Within r²SCAN, a Ga_Zn^{0} center in YZnGa2 (space group P4/mmm) (supercell of 32 atoms) is found to have a density of states within about 0.4 eV of the Fermi level of 0.310 states/eV per atom. Within HISS, Zn substituting for Pt in L12 Fe3Pt (space group Pm-3m) (25% Zn) (remark: doubtful: the cells may be in different spin or electronic states, so their differences needn't come from the stated change) is found to have a density of states within about 0.4 eV of the Fermi level of 0.234 states/eV per atom, a spin polarisation near the Fermi level of -18.68 %, a net spin moment of the cell of 38.89 μB and a largest spin moment on one atom of 3.301 μB. MnNb2S6 (space group C2/m) was studied in rVV10 (remark: not the ground state), where its net moment equals 0.32 μB per atom. Within HSE06+D3, ordered Al0.625In0.375Se (space group Cm) is found to have a computed band gap of 1.99 eV. A (110)-cut slab of Ba2Zn (roughly 12 angstroms thick) was studied in r²SCAN, where its density of states within about 0.2 eV of the Fermi level equals 0.964 states/eV per atom. Sc4Ni6SiGe (space group P-3m1) was studied in HSE06 (remark: doubtful: it includes the strain energy of another functional's geometry), where its energy of formation equals -0.71 eV per atom. Within HSE06, a nanosheet of GeTe (remark: doubtful) is found to have an electron affinity of 3.39 eV. Within r²SCAN+rVV10, the (010) surface of ZrGeO4 (space group P21/c) (7.0 Å film) (remark: doubtful: it includes the strain energy of another functional's geometry) is found to have a surface energy of 1.49 J/m².